formula, space group, theory, result
MgNiRuP2, I-4m2, r2SCAN, Fermi-level DOS projected onto Ni 3d orbitals (per eV per Ni atom) 0.65; Fermi-level DOS projected onto Ru 4d orbitals (per eV per Ru atom) 0.76; Fermi-level DOS projected onto P 3p orbitals (per eV per P atom) 0.23
BaSrSi4, C2221, r2SCAN, Fermi-level DOS projected onto Ba 5d orbitals (per eV per Ba atom) 0.047; Fermi-level DOS projected onto Sr 4d orbitals (per eV per Sr atom) 0.037; Fermi-level DOS projected onto Si 3p orbitals (per eV per Si atom) 0.025
YPt₂GeSi, P4/nmm, r2SCAN, Fermi-level DOS projected onto Y 4d orbitals (per eV per Y atom) 0.71; Fermi-level DOS projected onto Pt 5d orbitals (per eV per Pt atom) 0.35; Fermi-level DOS projected onto Ge 4s orbitals (per eV per Ge atom) 0.11; Fermi-level DOS projected onto Ge 4p orbitals (per eV per Ge atom) 0.26; Fermi-level DOS projected onto Si 3p orbitals (per eV per Si atom) 0.45
CaNbN₂, R-3m, r2SCAN, Fermi-level DOS projected onto Ca 3d orbitals (per eV per Ca atom) 0.16; Fermi-level DOS projected onto Nb 4d orbitals (per eV per Nb atom) 1.08; Fermi-level DOS projected onto N 2p orbitals (per eV per N atom) 0.16
Y₆BiAs₄, Cmcm, r²SCAN+rVV10, Fermi-level DOS projected onto Y 4d orbitals (per eV per Y atom) 0.51; Fermi-level DOS projected onto Bi 6s orbitals (per eV per Bi atom) 0.003; Fermi-level DOS projected onto Bi 6p orbitals (per eV per Bi atom) 0.062; Fermi-level DOS projected onto As 4s orbitals (per eV per As atom) 0.004; Fermi-level DOS projected onto As 4p orbitals (per eV per As atom) 0.057
Ba₄Cu₃In, Pmm2, r2SCAN, Fermi-level DOS projected onto Ba 5d orbitals (per eV per Ba atom) 1.11; Fermi-level DOS projected onto Cu 3d orbitals (per eV per Cu atom) 0.094; Fermi-level DOS projected onto In 5s orbitals (per eV per In atom) 0.017; Fermi-level DOS projected onto In 5p orbitals (per eV per In atom) 1.47
Ti2CoRh, Fm-3m, r2SCAN, Fermi-level DOS projected onto Ti 3d orbitals (per eV per Ti atom) 0.89; Fermi-level DOS projected onto Co 3d orbitals (per eV per Co atom) 0.21; Fermi-level DOS projected onto Rh 4d orbitals (per eV per Rh atom) 0.28
Au2InSn, Pmmn, r2SCAN, Fermi-level DOS projected onto Au 5d orbitals (per eV per Au atom) 0.072; Fermi-level DOS projected onto In 5s orbitals (per eV per In atom) 0.094; Fermi-level DOS projected onto In 5p orbitals (per eV per In atom) 0.31; Fermi-level DOS projected onto Sn 5s orbitals (per eV per Sn atom) 0.075; Fermi-level DOS projected onto Sn 5p orbitals (per eV per Sn atom) 0.41
Cs₃P₂, C2/c, r²SCAN+rVV10, Fermi-level DOS projected onto P 3p orbitals (per eV per P atom) 0.82
Mg₁₄ZnSb, P-6m2, r2SCAN, Fermi-level DOS projected onto Zn 3d orbitals (per eV per Zn atom) 0.005; Fermi-level DOS projected onto Sb 5s orbitals (per eV per Sb atom) 0.014; Fermi-level DOS projected onto Sb 5p orbitals (per eV per Sb atom) 0.33
ScZn₂Al, Cmcm, r2SCAN, Fermi-level DOS projected onto Sc 3d orbitals (per eV per Sc atom) 0.85; Fermi-level DOS projected onto Zn 3d orbitals (per eV per Zn atom) 0.013; Fermi-level DOS projected onto Al 3p orbitals (per eV per Al atom) 0.30
ZrMn₅Ga₇, Imm2, r2SCAN, Fermi-level DOS projected onto Zr 4d orbitals (per eV per Zr atom) 0.73; Fermi-level DOS projected onto Mn 3d orbitals (per eV per Mn atom) 0.61; Fermi-level DOS projected onto Ga 4s orbitals (per eV per Ga atom) 0.038; Fermi-level DOS projected onto Ga 4p orbitals (per eV per Ga atom) 0.19